Q: What does r2SCAN on HSE06 geometries give for K_{Ga} in wurtzite gallium nitride (P6_3mc) (charge 0, spin 1, about Cs symmetry, nucleus: N with 4 Ga at 1.93 to 1.96 Å, 2.83 Å from the atom with the most spin, mean of 2 alike) (remark: in a test radical the isotropic part was over 25% off the all-electron value)?
A: The isotropic ¹⁴N hyperfine coupling a is 3.08 MHz and the axial ¹⁴N hyperfine coupling b (A∥ = a + 2b) is 1.45 MHz.

Q: What does PBEsol ΔSCF on r2SCAN+rVV10 geometries give for a Cl atom (in C6H18Cl2GeSbSi2; bonded to Ge; accepting an H bond from O; one of 2 alike) of the adsorbed product of the step O-GeCl3* + Sb(SiMe3)3 → O-GeCl2(Sb(SiMe3)2)* + SiMe3Cl (earlier: GeCl4 binds at O-H and loses Cl as HCl) on (101)-oriented α-cristobalite SiO2 with a single-silanol surface concentration of 4.9 × 10¹⁴ cm⁻² (θ = 0.61 nm⁻²) (remark: its lab check passed, but had no case like this; the product may have lower forms; less sure, as electrons probably drifted into a level that the hole pulls down)?
A: The core-level Cl 2p3/2 binding energy (from the vacuum level of the adsorbate-free surface, calibrated to one measured line) is 205.20 eV.

Q: What does rev-vdW-DF2 give for the reaction Ru(CH2CHCHCH2)(PhEt)* + O* → Ru(CH2CHCHCH)(PhEt)* + OH* on Ru(0001) precovered with 7.5 O per nm² (1.59 nm² cell, PhEt: ethylbenzene) (remark: the barrier may be far too high, as the path may not begin at the reactant's lowest pose)?
A: The C-H distance in the transition state (breaking bond) is 1.45 Å, the H-O distance in the transition state (forming bond) is 1.17 Å, the magnitude of the transition state's imaginary frequency (rigid slab) is 1179 cm-1, the net Bader charge on the adsorbate in the transition state is -0.32 e and the zero-point correction to the forward barrier is -0.14 eV.

Q: What does PBEsol give for V_{Al}-O_{i} in Al2Sc (Fd-3m) (remark: not checked against measurements)?
A: The formation energy relative to that of O's most stable site (extreme Al-rich limit, where a native defect costs no energy) is 1.56 eV, the formation energy relative to that of O's most stable site (extreme Sc-rich limit, where a native defect costs no energy) is 0.61 eV and the formation energy relative to that of O's most stable site (chemical potentials midway between their two extremes) is 1.08 eV.

Task: estimate the HSE06-D3//r2SCAN+rVV10 result for Si2H6 adsorbed on bare β-Si3N4(0001) (coverage 0.67 per nm², intact) (remark: not checked against measurements; the surface is metastable, as it has a lower form; at best metastable, as a reacted form is lower in r2SCAN+rVV10).
Answer: adsorption energy (negative if bound) -1.37 eV

Task: estimate the r²SCAN result for the 12 non-hydroxyl O atoms (those within 4 Å of the defect) at interstitial H (charge +1; as a hydroxyl; nearest metals Ga at 2.3 Å, Ga at 2.4 Å, Zn at 2.5 Å, Zn at 2.9 Å and Ga at 3.1 Å) in amorphous multicomponent oxide with In, Ga and Zn cations in a mole ratio of 1:3:2 (remark: not checked against measurements; a learned potential made the glass; includes a lasting rearrangement of the glass; without the cell's charged background, about 0.2 eV higher per unit of positive charge).
Answer: mean initial-state O 1s binding-energy shift (relative to the same atoms without the defect) 0.07 eV

Q: What does r²SCAN give for an In atom (bonded to 6 O; 3.70 Å from the defect) at an O vacancy holding two H (charge +2; as one H on metal and a hydroxyl; the missing O was bonded to 1 In and 3 Zn; nearest metals Zn at 1.7 Å, In at 1.9 Å, Zn at 2.2 Å, Zn at 2.7 Å and In at 3.3 Å) in a-InZnO (In:Zn = 1:2) (remark: not checked against measurements; a learned potential made the glass; without the cell's charged background, about 0.2 eV higher per unit of positive charge; with the core hole its sign may differ)?
A: The initial-state In 1s binding-energy shift (relative to its element's mean in the defect-free film) is -0.30 eV and the initial-state In 1s binding-energy shift (relative to the same atom without the defect) is -0.10 eV.

Task: estimate the HSE06 result for H_{O} in monoclinic zirconia (P2_1/c) (threefold-coordinated O site, +1 charge state).
Answer: distance from H to Zr (the 2nd nearest Zr) 2.18 Å, stretching force constant between H and Zr (the 2nd nearest Zr) 0.2 eV/Å², distance from H to Zr (the 3rd nearest Zr) 2.20 Å and stretching force constant between H and Zr (the 3rd nearest Zr) 0.3 eV/Å²

Task: estimate the LAK ΔSCF on r2SCAN geometries result for an In atom (neighbours O at 2.08, 2.14, 2.17, 2.17, 2.24 and 2.29 Å; nearest metal Ga at 3.23 Å; 2.13 Å from the defect) at an O vacancy (charge +2; the missing O was bonded to 3 In; nearest metals In at 1.8 Å, In at 2.1 Å, In at 2.5 Å, In at 3.3 Å and Ga at 3.3 Å) in amorphous In-Ga oxide (In:Ga = 2:1) (remark: not checked against measurements; a learned potential made the glass; includes a lasting rearrangement of the glass; without the cell's charged background, about 0.2 eV higher per unit of positive charge).
Answer: core-level In 3d binding-energy shift (relative to its element's mean in the defect-free film) -0.47 eV

Task: estimate the r2SCAN ΔSCF on HSE06 geometries result for a Hf atom (bonded to 1 H at 1.95 Å and 7 O at 2.02 to 2.35 Å; bonded to the added H; 1.0 Å into the orthorhombic HfO2 from the interface) at interstitial H (charge -1; 1.1 Å into the orthorhombic HfO2 from the interface) in a stack of (100)-oriented orthorhombic HfO2 on amorphous SiO2 (remark: atoms' shifts narrowly missed their lab check; one small model of the interface; the frozen core made Hf's shifts 21% too large in test molecules).
Answer: core-level Hf 4f binding-energy shift (relative to the mean line inside the orthorhombic HfO2 without the defect) -0.57 eV

Q: What does rev-vdW-DF2 give for H in place of one Al atom in the top plane of the Al-terminated RuAl(100) surface (H sits at the side of the vacancy, whose formation is included) (remark: this method missed its lab check on pure metals)?
A: The substitution energy (H taken from gaseous ½ H2, Al returned to solid Al) is 1.76 eV and the segregation energy (from the like site 5.8 Å deep, negative if this site is favored) is -2.21 eV.

Q: What does HISS + one-dimensional multiphonon theory with HSE06 coupling give for Ta on Al's site in alpha-Al2O3 (R-3c) (net spin 1 μB at charge -3 and 0 μB at charge -4, in a metastable form at charge -3) (remark: one charge is never the lowest (negative U); an unsure charge correction; other routes probably dominate; the repulsion is overstated; such values missed their lab check badly, and real capture can be far faster)?
A: The direct multiphonon capture cross-section at 300 K (electron capture at charge -3) is 2e-23 cm².